formula, case, theory, remark, result
organosilicate glass (SiCOH) with two methyl groups to three Si (modelled as Si27C18O45H54), "one HF molecule, at one cell's lowest site, centred 2.59 Å from the nearest atom of the undisturbed glass, closest contact H to O 1.72 Å", PBE0-D3(BJ) on r2SCAN+rVV10 geometries, not checked against measurements; the glass is a bond-switching model, "solution energy (from the free gas, negative if bound) -0.51 eV"
amorphous phase of Al3O3N, "reaction Al-O + H2O → Al-OH + H-O of one molecule with one Al-O bond, one representative scissile bond of 1.79 Å making angles of 89° and 131° at O, first shells: 2 O and 2 N around the attacked Al, 3 Al around the leaving O", r2SCAN+rVV10, not checked against measurements; a learned potential made the glass; other bonds change too; the search is unsure in glasses with a metal, energy of the molecule beside the bond before it reacts (relative to the free gas and the empty glass) 1.10 eV
gas-phase dissociative electron attachment e⁻ + Si(CH2tBu)F3 → SiF3 + CH2tBu⁻, -, ωB97M-V//ωB97X-D3(BJ), not checked against measurements, thermochemical threshold energy at 0 K 4.20 eV
reaction Ti(C6H6)2* → Ti(cyclo[CCHCHCHCHCH])(C6H6)* + H* on Si-terminated C54-TiSi2(111) precovered with 15.4 Si per nm², periodic surface cell of 1.82 square nanometres, harmonic transition-state theory on rev-vdW-DF2, "this method missed its lab check on clean surfaces' barriers; the surface itself rearranges; the layer rearranges into a lower form than its reference; the barrier may be too high, as the path starts above the reactants' lowest state; the layer is metastable; the barrier may be too low, as DFT didn't follow the whole path", "log10 of the backward rate constant in s⁻¹ (300 °C, per site at unit coverages) -4.7"
H2S adsorbed on bare Ru(0001), "coverage 0.99 per nm², reacted: split into S (on Ru) and 2 × H (on Ru), 2 S-H bonds opened", rev-vdW-DF2, the same calculation in r2SCAN+rVV10 missed its lab check; other products may be lower, reactive adsorption energy from the gas (negative if exothermic) -3.81 eV
reaction Ni(Me-amd)2(g) + 2 SiH3N(CH3)2(g) → NiSi2(s) + 2 CH3NC(CH3)NCH2(g) + 2 CH3NCH2(g) + 5 H2(g), "Me-amd: N,N'-dimethylacetamidinate", ωB97M(2) with measured sublimation enthalpies and rev-vdW-DF2's formation energy of the solid, the same calculation in ωB97M-V missed its lab check, reaction enthalpy at 298 K 3.71 eV
a-SiO2 with a surface OH coverage of 4.1 per nm², "reaction O-H* + Ta(NtBu)(NMe2)3 → O-Ta(NHtBu)(NMe2)3* (Ta(NtBu)(NMe2)3 = (tert-butylimido)tris(dimethylamido)tantalum), 1.45 nm² periodic slab model", r2SCAN+rVV10, one patch of a glass that a learned potential made; the reference surface relaxed to a lower form; the slab has a lower form, length of the new H-N bond in the product 1.01 Å; length of the new Ta-O bond in the product 2.17 Å
MoOCl2 adsorbed on Si-terminated tetragonal MoSi2(112), -, RPBE//rev-vdW-DF2, "the same calculation in rev-vdW-DF2 missed its lab check on binding energies; some starts fell apart, so it may be short-lived", harmonic free energy of adsorption at 10 Pa (200 °C) -1.08 eV; harmonic free energy of adsorption at 10 Pa (300 °C) -0.78 eV; harmonic free energy of adsorption at 10 Pa (400 °C) -0.48 eV
InGaZnO4 (amorphous), "O atom (bonded to 1 In and 2 Ga; 3.44 Å from the defect) at an O vacancy holding one H (charge -1; as H on metal; the missing O was bonded to 1 In, 2 Ga and 1 Zn; nearest metals Zn at 1.8 Å, Ga at 2.2 Å, Ga at 2.4 Å, In at 2.5 Å and Ga at 2.9 Å)", HSE06 on r2SCAN geometries, "such values missed their lab check; a learned potential made the glass; it may ionize in a larger cell; metals trap two of the electrons, and in HSE06 such forms are almost never as stable as charge +1; includes a lasting rearrangement of the glass", quadrupole coupling C_Q of ¹⁷O 3.44 MHz
gas-phase reaction CH2CHC(O)CHCHCCH → CHCCHCHCO + CH2CH, -, ωB97M-V//PBE0-D3(BJ), not checked against measurements, reaction enthalpy at 298 K 360.6 kJ/mol
"B/P co-doped amorphous silica (3 B and 2 P per 14 Si, Si28B6P4O75 supercell)", "reaction B-O + HF → B-F + H-O of one molecule with one B-O bond, one scissile bond (1.37 Å, chosen for a low TS), attacked B center bound to 3 O, leaving-group O to 1 B and 1 Si at 127° to the scissile bond", PBE0-D3(BJ) on r2SCAN+rVV10 geometries, the same calculation in r2SCAN+rVV10 missed its lab check on reaction energies; the glass is a bond-switching model, "reaction energy (from the free gas and the empty glass, negative if favourable) -0.48 eV"
amorphous oxide with a metal composition of In:Ga:Zn = 4:1:1, "In atom (bonded to 5 O at 2.03 to 2.18 Å), sample 4, generated by quenching, no defect introduced", LAK on r2SCAN geometries, "such values missed their lab check, which had only other elements; a learned potential made the glass", quadrupole coupling C_Q of ¹¹⁵In 180 MHz
anatase TiO2 with 2 Lu for Ti and 1 O vacancy in 16 formula units, "lowest arrangement found, stress-free, space group P1, the ideal anatase cell's axes a ≤ b", PBEsol on r2SCAN+rVV10 geometries, this method missed its lab check, optical permittivity along a 6.20; optical permittivity along b 5.93; optical permittivity along c 5.63
pristine anatase TiO2(101), "Mo atom (in ClMoO2; bonded to 2 O and Cl, and to O of the surface) of the adsorbed product of the step MoO2Cl2 → MoO2Cl* + Cl*, adsorption density 0.86 nm⁻²", r2SCAN ΔSCF on r2SCAN+rVV10 geometries, "its lab check passed, but had no case like this; its calibration, in a metal, may not carry over; the product may have lower forms; less sure, as electrons probably drifted into a level that the hole pulls down; functionals disagree widely; less sure for a transition metal in a compound", "core-level Mo 3d5/2 binding energy (from the vacuum level of the adsorbate-free surface, calibrated to one measured line) 238.07 eV"
gas-phase reaction GeEt2 → GeHEt + C2H4, -, transition-state theory on PBE0-D3(BJ), not checked against measurements; the saddle lies below the separated products, log10 of the high-pressure rate constant in s⁻¹ (200 °C) 3.5; log10 of the high-pressure rate constant in s⁻¹ (300 °C) 6.0; log10 of the high-pressure rate constant in s⁻¹ (400 °C) 7.7
reaction SiClI* → SiI* + Cl* on Si-terminated ZrSi2(021) (axes c < a < b), -, r2SCAN+rVV10//rev-vdW-DF2, the same calculation in rev-vdW-DF2 missed its lab check; the saddle is mainly another motion than the bond's breaking, activation barrier from the adsorbed reactant 0.33 eV
amorphous In-Ga-Zn oxide (In:Ga:Zn = 3:1:2), "O atom (of a hydroxyl; neighbours Zn at 1.97 Å (which has 3 O), In at 2.15 Å (6 O), In at 2.35 Å (5 O); H at 1.024 Å; 1.02 Å from the defect) at an O vacancy holding two H (charge +2; as one H on metal and a hydroxyl; the missing O was bonded to 1 In, 1 Ga and 2 Zn; nearest metals Zn at 1.7 Å, Ga at 2.0 Å, Zn at 2.1 Å, In at 3.0 Å and Ga at 3.4 Å)", r2SCAN ΔSCF, "a learned potential made the glass; includes a lasting rearrangement of the glass; without the cell's charged background, about 0.2 eV higher per unit of positive charge", core-level O 1s binding-energy shift (relative to its element's mean in the defect-free film) 1.20 eV
amorphous In-Ga-Zn oxide (In:Ga:Zn = 5:1:3), "O atom (bonded to 2 In, 1 Ga and 1 Zn; 2.65 Å from the defect) at an O vacancy (charge +2; the missing O was bonded to 3 In; nearest metals In at 2.1 Å, In at 2.4 Å, In at 2.5 Å, Ga at 3.1 Å and Zn at 3.5 Å)", r2SCAN meta-GGA, "not checked against measurements; a learned potential made the glass; without the cell's charged background, about 0.2 eV higher per unit of positive charge; with the core hole its sign may differ", initial-state O 1s binding-energy shift (relative to its element's mean in the defect-free film) 0.06 eV; initial-state O 1s binding-energy shift (relative to the same atom without the defect) 0.11 eV
one W atom on a substrate-free 1H-MoS2 single layer with an isolated S vacancy in the upper atomic plane of S, "as adsorbed, incident from above", r2SCAN+rVV10, this method missed its lab check, height above the sheet's mid-plane 1.89 Å
gas-phase ion-pair formation e⁻ + Zn(Me-amd)2 → Zn(Me-amd)⁺ + Me-amd⁻ + e⁻, "Me-amd: N,N'-dimethylacetamidinato", r2SCAN-D4//ωB97X-D3(BJ), not checked against measurements, thermochemical threshold energy at 0 K 8.58 eV
an adatom of Ti on free-standing monolayer SnO, -, r2SCAN+rVV10, the same atoms are lower as another defect; not checked against measurements, formation energy when neutral (from hcp Ti) 2.00 eV
reaction Co(acac)* → Co(CH3C(O)CHC(CH2)O)* + H* on Co/Si-terminated CoSi(100), acac: acetylacetonate, RPBE//rev-vdW-DF2, -, activation barrier from the adsorbed reactant 0.91 eV
"Hf0.5Zr0.5O2 (polar orthorhombic, No. 29) doped with Sc and P on 3.12% and 3.12% of the cation sites respectively", "no applied stress, one SQS realization with cell contents Hf15Zr15ScPO64", GGA-PBEsol, -, mean static permittivity (at fixed strain) 24.5; static permittivity along the long axis a (at fixed strain) 21.3; static permittivity along b (at fixed strain) 26.0; static permittivity along the polar axis c (at fixed strain) 26.2
zinc-blende SiC, "tantalum atom occupying a carbon lattice site (Ta_C), under the most favourable growth conditions for the dopant, Δμ_Ta = -0.98 eV and Δμ_C = -0.39 eV relative to the elemental phases", r2SCAN with HSE06 band edges + a hydrogenic model with r2SCAN's band mass, not converged with the cell's size; not checked against measurements, formation energy with Fermi level at valence band top (charge 0) 9.76 eV